{"formula": "CuMoF6", "sg": "R-3", "xc": "MACE-MPA-0 (machine-learned potential)", "mean atomic volume [Å³ per atom]": 15.1}